Formula  Symmetry  Case  Functional  Remark  Result
alpha-quartz silicon dioxide  P3_221  point defect Au(i), charge 0, spin 1/2, about C1 symmetry, nucleus: Au with 4 O at 2.33 to 2.65 Å and 1 Si at 2.42 Å, part of the defect and with the most spin  HSE06  this charge is never the stable one  site spin magnetisation (Voronoi-cell integration) 0.424 electrons; N_s↑ − N_s↓ in the atom's PAW sphere 0.353 electrons; p-projected spin magnetization within the atom's PAW sphere 0.012 electrons; d-orbital spin population in the atom's PAW sphere -0.020 electrons
wurtzite aluminum nitride  -  point defect Cl(N), charge -1, spin 1/2, about Cs symmetry, nucleus: Al with 4 N at 1.87 to 1.90 Å, 5.22 Å from the atom with the most spin, mean of 2 alike  HSE06  the isotropic part lacks core polarization  smallest-magnitude principal value of the ²⁷Al hyperfine tensor 10.6 MHz; intermediate-magnitude principal component of A(²⁷Al) 10.7 MHz; largest-magnitude principal value of the ²⁷Al hyperfine tensor 12.1 MHz
wurtzite ZnO with 8.33% Cd on the cation sublattice  -  zero stress, single Zn44Cd4O48 SQS, homogeneous polarization switching via the nonpolar h-BN-like phase  HSE06 on r2SCAN+rVV10 geometries  not checked against measurements  polarisation switching barrier 128.4 meV per formula unit
F adsorbed on clean Ir(111), coverage 1.3 nm⁻²  -  removal of one surface atom as IrF(g), A = 0.76 nm² per surface cell  r2SCAN+rVV10  not checked against measurements; an upper bound  energy required for removal at the least strongly held site found, any ligands being taken from the surface 8.72 eV
pre-reaction complex of the gas-phase protolysis CuCl + HCOOH → Cu(HCOO) + HCl  -  calculated as a singlet  r2SCAN-D4//ωB97X-D3(BJ)  not checked against measurements  H_rel (298 K, separated reactants as zero) -144.7 kJ mol⁻¹
wurtzite Al0.75Sc0.25N alloyed with Si at 2.08% of the metal sites and C at 2.08% of the non-metal sites  -  zero stress, single Al35Sc12SiCN47 SQS, monodomain state  r²SCAN  not checked against measurements  stiffness tensor element c11 332 GPa; stiffness tensor element c12 147 GPa; stiffness tensor element c13 126 GPa; stiffness tensor element c33 248 GPa; stiffness tensor element c44 107 GPa
InGaZnO4 (amorphous, quench rate = 3 K/ps)  -  O atom (bonded to 1 Ga and 2 Zn; 2.90 Å from the defect) at interstitial H (charge -1; as a hydroxyl; nearest metals Ga at 2.4 Å, Zn at 2.5 Å, Zn at 2.9 Å, Zn at 2.9 Å and Ga at 3.1 Å)  LAK on r2SCAN geometries  such values missed their lab check; a learned potential made the glass; metals trap two of the electrons, and in HSE06 such forms are almost never as stable as charge +1  ¹⁷O QCC (C_Q) 4.84 MHz
bare Mo(110)  -  surface Mo atom (bonded to 10 Mo, and to In of the adsorbate; level with the adsorbate-free surface's top heavy atom; one of 3 alike) beside reacted InCl3 (split into In (on Mo) and 3 × Cl (on Mo)), coverage 0.89 per nm²  PBEsol ΔSCF on r2SCAN+rVV10 geometries  its lab check passed, but had no case like this; other products may be lower  E_B(Mo 3d5/2) (E_F = 0, calibrated to one experimental line) 227.57 eV; Mo 3d5/2 core-level shift with respect to the substrate line -0.32 eV
rutile TiO2 with 1 Ti replaced by Hf in a supercell of 8 formula units  -  commensurately strained (110) thin film on MoO2, film space group Cm, ideal rutile frame with b ≥ a  LDA  the same calculation in r2SCAN+rVV10 missed its lab check; for one orientation of the dopants; the cell is polar, so this may be a frozen ferroelectric's response; r2SCAN+rVV10 missed a lab check of how strain shifts anatase's soft mode; undoped rutile TiO2 comes out much too soft  soft phonon frequency for polarization along a 188 1/cm; soft-mode frequency ω_s in the b direction 188 1/cm; frequency of the c-polarised soft phonon 129 1/cm; relative contribution of the soft mode to the lattice dielectric constant along a 0.56; proportion of the ionic dielectric response along b arising from the soft phonon 0.56; proportion of the ionic dielectric response along c arising from the soft phonon 0.10
monoclinic zirconium dioxide  P2_1/c  point defect Mg(Zr), -2 charge state, excluding phonon scattering by free carriers, isotropic average  PBEsol (partly with r2SCAN force constants) + T-matrix and Boltzmann transport  the same calculation in r2SCAN missed its lab check on dopants that give free carriers; the defect's scattering is probably a little low; the host's anharmonic force constants fit less well than usual  critical defect concentration for a 10% drop in κ_L at room temperature 6.6e+19 cm^-3; critical defect concentration for a 50% drop in κ_L at room temperature 1e+21 cm^-3
gaseous InMe2(NHtBu)  -  name: (tert-butylamido)dimethylindium  binary-encounter-Bethe (BEB) theory on Hartree-Fock orbitals with an ωB97M-V threshold  not checked against measurements  total electron impact ionisation cross-section at 50 eV 21.8 Å²; total electron impact ionisation cross-section at 70 eV 23.2 Å²; total electron impact ionisation cross-section at 100 eV 22.7 Å²; total electron impact ionisation cross-section at 200 eV 18.2 Å²; total electron impact ionisation cross-section at 500 eV 10.8 Å²; total electron impact ionisation cross-section at 1000 eV 6.59 Å²
Pca2_1 HfO2:(Gd,Si) with 6.25% Gd and 3.12% Si on the cation sublattice and 1.56% charge-compensating V_O on the O sublattice  -  σ = 0, single SQS configuration, Hf29Gd2SiO63  r²SCAN  not checked against measurements  tr(ε_∞)/3 4.60
a-In–Ga–Zn–O with cation ratio In:Ga:Zn = 2:2:1  -  Ga atom (with a share of the trapped electrons; neighbours O at 1.84, 1.92 and 2.02 Å; nearest metal In at 2.64 Å; 3.41 Å from the defect) at interstitial H (charge -1; as a hydroxyl; nearest metals Ga at 2.7 Å, In at 2.7 Å, In at 2.8 Å, In at 2.9 Å and In at 3.1 Å)  r2SCAN ΔSCF  not checked against measurements; a learned potential made the glass; metals trap two of the electrons, and in HSE06 such forms are almost never as stable as charge +1; without the cell's charged background, about 0.2 eV higher per unit of positive charge  Ga 2p core-level shift (CLS) from the mean Ga binding energy in the pristine film -0.59 eV
gas-phase dissociation SnMeCl → SnCl + CH3  -  -  B2GP-PLYP-D3(BJ)//ωB97X-D3(BJ)  not checked against measurements  D_0 2.33 eV
orthorhombic Ca-Pd compound Ca3Pd  Pnma  r2SCAN cell and atomic positions, with b > a > c  LAK + Boltzmann transport with a constant mean free path  the same calculation in r2SCAN missed its lab check; the mean Hall coefficient's sign depends on the scattering that is assumed  ordinary R_H at 295 K (H ∥ a, low-field limit, negative if electron-like) -1.34 ×10⁻¹⁰ m³/C; ordinary Hall coefficient for B ∥ b and ω_cτ ≪ 1 at 295 K (R_H < 0 for electrons) 0.077 ×10⁻¹⁰ m³/C; normal Hall coefficient at 295 K in a weak magnetic field parallel to c (negative for n-type conduction) 2.45 ×10⁻¹⁰ m³/C; low-field ordinary Hall constant at 295 K, averaged over field directions (positive if hole-like) 0.395 ×10⁻¹⁰ m³/C
bilayer of H-MoSTe (S-Mo-Te from the bottom) on WSe2 sliding from AbA BaB to AbA CbC stacking  -  stacking listed bottom to top, anions in uppercase, layers strained to a common in-plane lattice constant  rev-vdW-DF2  not checked against measurements; sensitive to the choice of valence shells  interlayer binding energy per unit area in the AbA BaB configuration 22.74 meV/Å^2; energy barrier for sliding out of AbA BaB stacking 20.54 meV per unit cell; area-normalized sliding barrier from the AbA BaB state 2.152 meV/Å^2; activation energy for interlayer sliding from AbA CbC stacking 10.53 meV per unit cell; peak shear stress between the layers on leaving the AbA BaB registry 493 MPa
regular Al-O bond near the interface of Al2O3 on Ge(001)  -  0.9 Å into the amorphous Al2O3 from interface 1, the upper (001) face of Ge against Al2O3, total charge 0, reaction: Al-O + H2 → Al-H + H-O  r²SCAN  one path at one site in one model; the end is hardly a minimum; only H's modes are counted, with one too many at the saddle; not checked against measurements  ZPE correction to the forward barrier (H) 0.068 eV; ZPE correction to E_a,fwd with D in place of H 0.048 eV; ZPE(transition state) − ZPE(final state) for hydrogen -0.072 eV; zero-point correction to the reverse barrier with deuterium -0.051 eV; zero-point energy contribution to ΔE of reaction, with hydrogen 0.140 eV; ZPE correction to ΔE_rxn with D in place of H 0.099 eV
β-ZrF4(100) decorated with a single ZrF4 unit  -  ligand transfer F* + TiCl4 → Cl* + TiFCl3, which hands Cl to the added Zr atom (originally bonded to 6 F), A = 1.54 nm² per surface cell  ωB97M-V//r2SCAN+rVV10  not checked against measurements  adsorption energy of the unreacted molecule (negative = exothermic) -1.15 eV; energy of reaction between the separated reactants and the separated products 0.05 eV; final-state energy before desorption, relative to the separated reactants -0.96 eV; desorption energy of the product molecule 1.01 eV
defect complex of an oxygen vacancy and an added chlorine atom near the a-HfO2/a-In2O3 heterointerface  -  at a depth of 2.0 Å in amorphous HfO2 from interface 1  r²SCAN  one site in one model; includes a wider rearrangement of the stack; the same calculation in HSE06 missed its lab check  (+3/+1) charge transition level above the VBM of amorphous In2O3 0.60 eV
amorphous HfOF2  -  reaction Hf* + 4 F* + 4 HCl(g) → Hf vacancy + HfCl4(g) + 4 HF(g) at a top Hf atom (originally bonded to 6 F), A = 1.39 nm² per surface cell  ωB97M-V//r2SCAN+rVV10  r2SCAN+rVV10 missed its lab check on which materials etch; one site of one small amorphous model  overall reaction energy per atom removed 3.81 eV
C* on Al-terminated γ-TiAl(110)  -  -  rev-vdW-DF2  this method missed its lab check  formation energy referenced to gas-phase CH4 and H2 1.24 eV
gas-phase dissociative electron attachment e⁻ + ZnMe(OiPr) → ZnMe⁻ + OiPr  -  -  ωB97M-V//ωB97X-D3(BJ)  not checked against measurements  E_th (thermochemical, 0 K) 2.99 eV
gas-phase reaction Al(C2H5)I2 → AlI2 + C2H5  -  -  CCSD(T)//PBE0-D3(BJ)  not checked against measurements  enthalpy of reaction at 298 K 313.5 kJ mol⁻¹
B3-type GaN with Sc at 25% cation-site occupancy  -  σ = 0, single SQS configuration, Ga36Sc12N48  HSE06 on r2SCAN+rVV10 geometries  not checked against measurements  relative energy with respect to the wurtzite phase 56.6 meV per formula unit